* BaSr₂S₃ (P3̄m1): r²SCAN+rVV10 conduction-band effective mass 0.44 m₀
* Na2In2GeSe6 (Cc): r²SCAN+rVV10 conduction-band effective mass 0.37 m₀
* RbH3As4O12 (P1): DFT-r2SCAN conduction-band effective mass 0.58 m₀
* Na₃MgMn₂O₆ (P1): r²SCAN+U conduction-band effective mass 4.40 m₀
* RaMnF4 (Cmc21): r²SCAN+U conduction-band effective mass 0.48 m₀
* NiN₂S₂ (C2/m): r²SCAN+rVV10 conduction-band effective mass 0.95 m₀
* SrCaS₂ (P4/mmm): r²SCAN+rVV10 conduction-band effective mass 0.43 m₀
* KAm2NbO6 (C2/m): DFT-r2SCAN conduction-band effective mass 9.50 m₀
* RhTe₆Cl₃ (R3̄c): r²SCAN+rVV10 conduction-band effective mass 0.96 m₀
* LiCrSnCl₆ (P3̄1c): r²SCAN+U conduction-band effective mass 2.30 m₀
* CuMnBr₃ (P2₁/m): r²SCAN+U+rVV10 conduction-band effective mass 0.35 m₀
* LiSb4F13 (I-4): DFT-r2SCAN conduction-band effective mass 2.30 m₀
* LiPb₂US₅ (Cmc2₁): r²SCAN+rVV10 conduction-band effective mass 10.00 m₀
* NaLi₃Zn₄F₁₂ (Im3̄): DFT-r2SCAN conduction-band effective mass 0.55 m₀
* NaYb₂OsO₆ (Pmn2₁): DFT-r2SCAN conduction-band effective mass 15.00 m₀
* Gd₆MgSi₂S₁₄ (P3): DFT-r2SCAN conduction-band effective mass 1.60 m₀
* NbICl₃ (Immm): r²SCAN+rVV10 conduction-band effective mass 3.20 m₀
* Sr₂BeZrS₅ (Cmc2₁): DFT-r2SCAN conduction-band effective mass 0.60 m₀
* RbPb₂UBr₈ (P2/m): r²SCAN+U conduction-band effective mass 0.80 m₀
* KNa₄CuO₂Se (P4/mmm): DFT-r2SCAN conduction-band effective mass 0.77 m₀
* Na₂SrWF₈ (Pmmm): r²SCAN+U conduction-band effective mass 1.90 m₀
* Cs4HTeBr (I4mm): r²SCAN+rVV10 conduction-band effective mass 0.44 m₀
* C₁₅H₁₃NO₃ (P1̄): r²SCAN+rVV10 conduction-band effective mass 3.70 m₀
* Na3PO2S2 (Pbca): DFT-r2SCAN conduction-band effective mass 0.49 m₀